DFT results

We ran rev-vdW-DF2 on the reaction IrF6* + AlH3* → IrF5* + AlH3F* on Ir(111) (remark: the barrier may be far too high, as the path may not begin at the reactant's lowest pose) and found that its Ir-F separation at the saddle point for the dissociating bond is 2.56 angstrom, its F–Al distance in the transition state, forming bond is 3.44 angstrom, its transition-state imaginary-mode wavenumber with immobile slab atoms, sign dropped is 115 cm⁻¹, its Q<sub>ads</sub>^TS (Bader, net) is -0.43 e and its change in forward activation energy on including zero-point energy is -0.05 eV.